First-principles data

Q: What does scalar-relativistic r²SCAN give for a two-atom system of uncharged As and Ag in free space (most stable electronic state found)?
A: The highest occupied molecular orbital energy at a separation of 0.3 Å is -6.11 eV, the highest occupied molecular orbital energy at a separation of 0.4 Å is -3.81 eV, the highest occupied molecular orbital energy at a separation of 0.45 Å is -6.36 eV, the highest occupied molecular orbital energy at a separation of 0.5 Å is -6.75 eV, the highest occupied molecular orbital energy at a separation of 0.6 Å is -6.03 eV and the highest occupied molecular orbital energy at a separation of 0.7 Å is -6.37 eV.

Q: What does scalar-relativistic r²SCAN give for a two-atom system of uncharged H and Ti in free space (most stable electronic state found)?
A: The highest occupied molecular orbital energy at a separation of 1.2 Å is -3.19 eV, the highest occupied molecular orbital energy at a separation of 1.3 Å is -3.29 eV and the highest occupied molecular orbital energy at a separation of 1.4 Å is -3.39 eV.

Task: estimate the scalar-relativistic r²SCAN result for the Hf–Hf pair (neutral atoms, isolated) (most stable electronic state found).
Answer: highest occupied molecular orbital energy at a separation of 0.9 Å -4.98 eV, highest occupied molecular orbital energy at a separation of 1 Å -4.51 eV, highest occupied molecular orbital energy at a separation of 1.1 Å -4.35 eV, highest occupied molecular orbital energy at a separation of 1.2 Å -3.85 eV, highest occupied molecular orbital energy at a separation of 1.3 Å -3.35 eV and highest occupied molecular orbital energy at a separation of 1.4 Å -3.44 eV

Task: estimate the scalar-relativistic r²SCAN result for an isolated pair of neutral K and Ir atoms (lowest electronic state found).
Answer: highest occupied molecular orbital energy at a separation of 2.2 Å -4.16 eV

Q: What does scalar-relativistic r²SCAN give for a two-atom system of uncharged Fe and Tl in free space (most stable electronic state found)?
A: The highest occupied molecular orbital energy at a separation of 1.4 Å is -4.18 eV, the highest occupied molecular orbital energy at a separation of 1.5 Å is -4.13 eV, the highest occupied molecular orbital energy at a separation of 1.6 Å is -4.22 eV, the highest occupied molecular orbital energy at a separation of 1.8 Å is -3.59 eV, the highest occupied molecular orbital energy at a separation of 2 Å is -4.12 eV and the highest occupied molecular orbital energy at a separation of 2.2 Å is -4.21 eV.

Task: estimate the scalar-relativistic r²SCAN result for a two-atom system of uncharged He and Si in free space (most stable electronic state found).
Answer: highest occupied molecular orbital energy at a separation of 1.2 Å -5.18 eV, highest occupied molecular orbital energy at a separation of 1.3 Å -5.08 eV, highest occupied molecular orbital energy at a separation of 1.4 Å -5.00 eV, highest occupied molecular orbital energy at a separation of 1.5 Å -4.93 eV, highest occupied molecular orbital energy at a separation of 1.6 Å -4.88 eV and highest occupied molecular orbital energy at a separation of 1.8 Å -4.83 eV

Q: What does scalar-relativistic r²SCAN give for a two-atom system of uncharged Sc and Mn in free space (most stable electronic state found)?
A: The highest occupied molecular orbital energy at a separation of 1.8 Å is -3.29 eV and the highest occupied molecular orbital energy at a separation of 2 Å is -3.00 eV.

Q: What does scalar-relativistic r²SCAN give for a two-atom system of uncharged Be and Lu in free space (most stable electronic state found)?
A: The highest occupied molecular orbital energy at a separation of 1 Å is -3.88 eV, the highest occupied molecular orbital energy at a separation of 1.1 Å is -3.96 eV, the highest occupied molecular orbital energy at a separation of 1.2 Å is -3.99 eV, the highest occupied molecular orbital energy at a separation of 1.3 Å is -3.97 eV, the highest occupied molecular orbital energy at a separation of 1.4 Å is -3.87 eV and the highest occupied molecular orbital energy at a separation of 1.5 Å is -3.67 eV.

Task: estimate the scalar-relativistic r²SCAN result for a two-atom system of uncharged Ar and K in free space (most stable electronic state found).
Answer: highest occupied molecular orbital energy at a separation of 0.15 Å -6.39 eV, highest occupied molecular orbital energy at a separation of 0.2 Å -5.37 eV, highest occupied molecular orbital energy at a separation of 0.25 Å -3.65 eV, highest occupied molecular orbital energy at a separation of 0.3 Å -3.00 eV, highest occupied molecular orbital energy at a separation of 0.35 Å -2.71 eV and highest occupied molecular orbital energy at a separation of 0.4 Å -1.15 eV

Q: What does scalar-relativistic r²SCAN give for an isolated pair of neutral Sc and Mo atoms (lowest electronic state found)?
A: The highest occupied molecular orbital energy at a separation of 2 Å is -3.98 eV.

Q: What does scalar-relativistic r²SCAN give for a two-atom system of uncharged Cl and K in free space (most stable electronic state found)?
A: The highest occupied molecular orbital energy at a separation of 1 Å is -2.46 eV, the highest occupied molecular orbital energy at a separation of 1.1 Å is -2.76 eV, the highest occupied molecular orbital energy at a separation of 1.2 Å is -2.76 eV, the highest occupied molecular orbital energy at a separation of 1.3 Å is -2.49 eV, the highest occupied molecular orbital energy at a separation of 1.4 Å is -2.65 eV and the highest occupied molecular orbital energy at a separation of 1.5 Å is -2.48 eV.

Task: estimate the scalar-relativistic r²SCAN result for a two-atom system of uncharged Ti and In in free space (most stable electronic state found).
Answer: highest occupied molecular orbital energy at a separation of 1.2 Å -4.09 eV, highest occupied molecular orbital energy at a separation of 1.3 Å -4.05 eV, highest occupied molecular orbital energy at a separation of 1.4 Å -4.01 eV, highest occupied molecular orbital energy at a separation of 1.5 Å -3.62 eV, highest occupied molecular orbital energy at a separation of 1.6 Å -3.77 eV and highest occupied molecular orbital energy at a separation of 1.8 Å -3.71 eV